Computed values

Formula; Symmetry; Case; Method; Remark; Result
α-Al2O3; R-3c; Ga on Al's site next to Zr on Al's site, charge -1, atom: Ga with 3 O at 1.92 Å, part of the defect; HSE06 ΔSCF on r2SCAN geometries; such values missed their lab check, which had only other elements; core-level Ga 2p binding-energy shift (relative to Ga on Al's site at charge 0) -2.16 eV
step Al(N(CH3)2)2(EtCp)* ⟶ Al(N(CH3)2)2* + (EtCp)* over Al-terminated Ni2Al3(10-11); -; -; harmonic transition-state theory on optB88-vdW//rev-vdW-DF2; "the same calculation in rev-vdW-DF2 missed its lab check on barriers; an adsorbate's ring lies on the surface, and has nearly left its metal"; "log10 of the forward rate constant in s⁻¹ (200 °C) 7.1; log10 of the forward rate constant in s⁻¹ (300 °C) 8.2; log10 of the forward rate constant in s⁻¹ (400 °C) 9.0"
CH3OH(ads) → CH2OH(ads) + H(ads) on Mo(110) at a C6H6 precoverage of 1.7 nm⁻²; -; slab area 1.75 × 10⁻¹⁴ cm² per cell; harmonic transition-state theory on r2SCAN+rVV10//rev-vdW-DF2; the same calculation in rev-vdW-DF2 missed its lab check on clean surfaces' barriers; "log10 of the forward rate constant in s⁻¹ (200 °C) 6.5; log10 of the forward rate constant in s⁻¹ (300 °C) 7.5; log10 of the forward rate constant in s⁻¹ (400 °C) 8.2; log10 of the backward rate constant in s⁻¹ (300 °C, per site at unit coverages) 0.9"
rutile germanium dioxide; -; vacancy–silicon defect pair (V_Ge–Si_Ge), charge state -2, total spin 1, approximate point group C1; PBEsol on HSE06 geometries; -; "net spin on all the Ge atoms -0.03 electrons; net spin on all the O atoms 2.04 electrons; net spin on all the Si atoms -0.01 electrons"
IGZO; P2/m; nitrogen–lithium defect pair (N_O–Li_Zn), ordered cations, at the O site with nearest neighbours 2 Ga + 2 Zn (d_avg = 2.03 Å), spin moment 1 μB in the +1 charge state and 0 μB in the 0 charge state; HISS; "one charge is never the lowest (negative U); such values missed their lab check"; "relaxation energy (charge +1, from the geometry of charge 0) 1.56 eV; Huang Rhys factor (charge +1, from the geometry of charge 0) 45; effective phonon energy (charge +1, along the +1/0 configuration coordinate) 31 meV; relaxation energy (charge 0, from the geometry of charge +1) 1.70 eV; Huang Rhys factor (charge 0, from the geometry of charge +1) 45; effective phonon energy (charge 0, along the +1/0 configuration coordinate) 35 meV"
a free-standing (101) film of 6 cation layers cut from tetragonal (P42/nmc) Hf0.5Zr0.5O2; -; indexed on a 3.6 × 3.6 × 5.2 Å cell, Hf and Zr in alternate planes, with 2 H2O taken up on each face, doped with 1 Sr for Hf and 1 O vacancy per 45 Å² cell, dopants in the middle layers; LDA on r2SCAN+rVV10 geometries; "not checked against measurements; sensitive to the arrangement of H; its sign can depend on which middle layer the dopants took"; change on doping in the vacuum-level step (face with the higher vacuum level before doping minus face with the lower vacuum level before doping) -0.05 eV
OH/H-terminated GaN(10-10) (OH on every top Ga, H on every top N) with 4.1 HCl nm⁻² adsorbed; -; periodic surface cell, 0.99 nm² in area; r2SCAN+rVV10; a rebuilt layer, which a real surface needn't reach; "mean Bader charge before the modification (surface N bonded to 1 H of the added atoms) -1.62 e; mean Bader charge after the modification (surface N bonded to 1 H of the added atoms) -1.49 e; mean length of the intact back bonds to Ga before the modification (surface N bonded to 1 H of the added atoms) 1.938 Å; mean length of the intact back bonds to Ga after the modification (surface N bonded to 1 H of the added atoms) 1.938 Å"
RuCp2 adsorbed on AlN(10-10), with one F on each top Al and one H on each top N; -; associative (non-dissociative) adsorption at 1.08 nm⁻²; rev-vdW-DF2//r2SCAN+rVV10; not checked against measurements; adsorption energy (negative if bound) -0.45 eV
interstitial hydrogen in amorphous indium tin oxide (In:Sn = 1:1); -; q = +1, hydroxyl site: O coordinated by Sn (2.04 Å), In (2.18 Å), In (2.24 Å), next O 1.77 Å away from H; r²SCAN; "a learned potential made the glass; this method's wavenumbers just missed their lab check"; "harmonic O-H stretch wavenumber 3186 cm-1; O-H bond length 0.993 Å; Bader charge of H 0.64 e"
bare In0.5Ga0.5As(110); -; "etch step (*AsH)(*Br)2GaBr → the surface without it + GaBr3(g) (GaBr3 leaving; once the site has reacted with 3 HBr), 1.46 nm² cell"; rev-vdW-DF2//r2SCAN+rVV10; "not checked against measurements; no saddle was found; the alloy is an ordered stand-in"; activation barrier 1.42 eV
antipolar orthorhombic (Pbca) ZrO2 co-doped with 12.5 cat.% Sc and 6.25 cat.% Mo; -; fully relaxed Zr26Sc4Mo2O64 supercell, one special quasi-random structure; r2SCAN+rVV10; not checked against measurements; energy relative to the polar Pca21 phase -3.9 meV per formula unit
reaction ScCp2Cl(g) + 5/2 SiH2Cl2(g) → ScSi(s) + 3/2 SiCl4(g) + 2 CpH(g) + 3/2 H2(g); -; -; RPBE//rev-vdW-DF2; this method missed its lab check, putting depositions too far uphill; "electronic reaction energy 1.67 eV; reaction free energy with each gas at 1 bar (200 °C) 0.99 eV; reaction free energy with each gas at 1 bar (300 °C) 0.85 eV; reaction free energy with each gas at 1 bar (400 °C) 0.72 eV"
gaseous Hf(OtBu)3; -; name: tris(tert-butoxo)hafnium; G0W0@ωB97X-D3(BJ)//ωB97X-D3(BJ); not checked against measurements; "binding energy of occupied level 1 (counted from the highest, with levels of like energy grouped) 6.0 eV; binding energy of occupied level 2 (counted from the highest, with levels of like energy grouped) 9.7 eV; binding energy of occupied level 3 (counted from the highest, with levels of like energy grouped) 9.9 eV; binding energy of occupied level 4 (counted from the highest, with levels of like energy grouped) 10.3 eV; binding energy of occupied level 5 (counted from the highest, with levels of like energy grouped) 12.4 eV; binding energy of occupied level 6 (counted from the highest, with levels of like energy grouped) 13.1 eV"
interstitial hydrogen near the interface between HfSiO4 and Si(001); -; 7.6 Å into amorphous HfSiO4 from interface 2 (lower Si(001)/HfSiO4 interface), bonded to 1 O at charge +1 and to 1 Si at charge -1; TASK; "one site in one model; shallow levels aren't counted"; stable charge across the gap of Si -1 e
anatase-phase TiO2 (space group I41/amd) with 3.12% of the Ti atoms replaced by Ta (9.1×10²⁰ cm⁻³); -; periodic charge-neutral doping, pristine r2SCAN lattice constants, SOC not included; TASK on r2SCAN geometries; not checked against measurements; number of free electrons per dopant 1
4H-silicon carbide; -; vacancy–magnesium defect pair (V_Si–Mg_Si), on two quasi-cubic Si lattice sites, total spin moment 1 μB in the +1 charge state and 0 μB in the 0 charge state; DD-r2SCAN; "the spin is unsure; may be a broken-symmetry spin state; the same atoms are lower as another defect"; "mass-weighted displacement ΔQ between the charge states (+1/0) 0.94 amu^½ Å; largest displacement of an atom between the charge states (+1/0) 0.12 Å"
a shorted capacitor of wurtzite Al0.67Sc0.33N (0001) between Ti-ended TiN(111) electrodes; -; 8 cation planes thick, ordered alloy with zigzag chains of the rarer cation, rock-salt TiN strained to fit the film, single domain, with Si in place of all the outermost cations at its top interface, polarized away from the top interface; PBEsol on r2SCAN+rVV10 geometries; "not checked against measurements; the electrode is strained by up to 5.6%; an interface reacted; carriers spilled into the film in r2SCAN+rVV10, so barriers and fields reflect a pinned band edge, not the interface"; shift of the top interface's electron barrier from the stoichiometric interface's -1.02 eV
tantalum; Im-3m; kink in the step along [1-11] on the (110) surface, using the kinked (11 7 -2) surface without reconstruction, kink separation 7.6 Å, terraces of width 9.0 Å; PBEsol; -; "lowering of the kink energy by relaxation 158 meV; number of missing neighbours per kink (within 3.41 Å, beyond the straight step's) 0.67"
freestanding (011)-oriented monoclinic Hf0.5Zr0.5O2 (P21/c) thin film with a thickness of 8 cation layers; -; alternating Hf and Zr planes, 3 O per surface per 38 Å² cell replaced by 2 F each; one-shot HSE06 on r2SCAN+rVV10 orbitals and geometries; "not checked against measurements; the k-mesh can miss a band edge"; electron affinity (from the bulk band edge, mean of both faces) 5.03 eV
orthorhombic Sb2Se3; Pnma; interstitial F, with the pure elements as reservoirs; r2SCAN+rVV10 with HSE06 band edges; "a lower state may be missing; not checked against measurements"; "formation energy with Fermi level in mid gap -2.69 eV; most stable charge with Fermi level in mid gap -1 e"
Ti-for-Al substitution at the Σ5 (210)[001] symmetric tilt grain boundary in RuAl of CsCl type; -; substituted for Al where the boundary is most open, one solute atom per 1.19 nm² of grain boundary; r²SCAN; not checked against measurements; segregation energy from a substitutional site in bulk RuAl (negative if bound) 0.00 eV
zinc-blende GaAs; F-43m; Ga on As's site next to S on As's site, charge +1, spin 1, about Cs symmetry, nucleus: As with 4 Ga at 2.45 to 2.47 Å, 4.01 Å from the atom with the most spin, mean of 2 alike; r2SCAN on HSE06 geometries; the ground state is unsure; "quadrupole coupling eQVzz/h of ⁷⁵As 16.7 MHz; net spin on the atom (in its Voronoi cell) 0.063 electrons"
bixbyite yttrium oxide; -; nickel incorporated on the yttrium sublattice (Ni_Y), yttrium site having 6 oxygen neighbours, mean distance 2.28 Å, excess of spin-up over spin-down worth 1 μB at charge -2 and 0 μB at charge -3, charge -3 relaxed to a metastable form; DD-r2SCAN; "it has rearranged away from the named sites; the host also self-traps holes; such values missed their lab check"; emission width at 0 K (hole capture at charge -3) 0.48 eV
reactant complex of the gas-phase protolysis Rh(hfac)(CO)2 + N2H4 → Rh(NH2NH)(CO)2 + Hhfac; -; "singlet; Hhfac: hexafluoroacetylacetone (enol), hfac: hexafluoroacetylacetonate"; r2SCAN-D4//ωB97X-D3(BJ); not checked against measurements; enthalpy at 298 K relative to the separated reactants -33.7 kJ/mol